{"formula": "VTa5C6", "sg": "C2/m", "xc": "DFT-r2SCAN", "mean distance from the Ta site to its 6 nearest neighbours [Å]": 2.218}